Calculated properties

Ag3Hg2In3Te8(001) [#81], half a layer of Hg termination above 2 Te, from the bulk band edges; r²SCAN+rVV10; ionization potential (IP) 4.9 eV
CsNiBr3 [P63/mmc], (11-20) surface, ending in half a plane of CsNiBr over Br, from the bulk band edges; HSE06; ionization potential (IP) 6.3 eV
potassium chlorostannate (K2SnCl6) [#14], (010) face, Cl termination above Cl, from the bulk band edges; HSE06; ionization potential (IP) 8.4 eV
low-temperature 4H-strontium manganese trioxide(010), half a layer of Sr2O2 termination above 2 O, from the bulk band edges; r²SCAN+U; ionization potential (IP) 4.9 eV
manganese(II) carbodiimide (MnCN2) [#166], (10-14) face, N termination above MnC, from the bulk band edges; r2SCAN; ionization potential (IP) 5.2 eV
AgInGa4Te8 [C2], (001) surface, ending in Te over AgGa, from the bulk band edges; r²SCAN+rVV10; ionization potential (IP) 5.6 eV
Nb2RuPtSn2 [I-42d], (101) surface, ending in Pt over NbSn and Ru, from the bulk band edges; r2SCAN; ionization potential (IP) 4.8 eV
KCdZn2(BO3)2F(0001) [#163], KF termination above Zn, from the bulk band edges; HSE06; ionization potential (IP) 5.9 eV
Bi2GeSe4 [R-3m], (0001) surface, ending in Se over Bi, from the bulk band edges; HSE06; ionization potential (IP) 5.7 eV
Ba4ErRu3O12(11-1) [#8], BaO3 termination above Ru, from the bulk band edges; r2SCAN (remark: 4f levels left out); ionization potential (IP) 3.8 eV
AuAlS2(11-20) [#194], AuAlS2 termination above AuAlS2, from the bulk band edges; r2SCAN; ionization potential (IP) 6.3 eV
Ca2LaSbO6(001) [#14], O termination above O and LaSb, from the bulk band edges; r2SCAN; ionization potential (IP) 5.5 eV
CuGaSiSe4(110) [#82], CuGaSe2 termination above SiSe2, from the bulk band edges; HSE06; ionization potential (IP) 6.7 eV
GaRuSbO6(110) [#102], 3 O termination above Ga2Ru2Sb2O6, from the bulk band edges; r2SCAN; ionization potential (IP) 6.5 eV
MgSe2O5 [Pbcn], (001) surface, ending in Se over O, from the bulk band edges; r2SCAN; ionization potential (IP) 5.9 eV
BaMn2O3 [Immm], (001) surface, ending in BaO over Mn, from the bulk band edges; HSE06; ionization potential (IP) 2.9 eV
Sr3MoO6(11-20) [#148], SrO (out of SrO2) termination above SrO2, 2 O, 2 Mo, 2 O, SrO2, SrO2 and 2 Sr, from the bulk band edges; HSE06; ionization potential (IP) 5.8 eV
lithium metagermanate (Li2GeO3) [#36], (100) face, Li termination above O, from the bulk band edges; r2SCAN; ionization potential (IP) 6.5 eV
Ca3Ge2As4(10-1) [#14], Ge termination above Ge and CaAs2, from the bulk band edges; HSE06; ionization potential (IP) 4.4 eV
LiLa2IrO6 [P21/c], (001) surface, ending in La2O2 over 2 O, from the bulk band edges; r2SCAN; ionization potential (IP) 3.4 eV
Sr2BN2Cl [Pnma], (101) surface, ending in Sr over N, Cl and B, from the bulk band edges; r2SCAN; ionization potential (IP) 3.1 eV
MgIn2S4 [Fd-3m], (211) surface, ending in half a plane of In2S4 over S, from the bulk band edges; HSE06; ionization potential (IP) 7.9 eV
Ba2Ag2CoO2Se2(001) [#139], half a layer of Se termination above 2 Ag, from the bulk band edges; HSE06; ionization potential (IP) 6.5 eV
BaNbVO6(10-10) [#143], half a layer of BaO2 termination above V, from the bulk band edges; r2SCAN; ionization potential (IP) 6.6 eV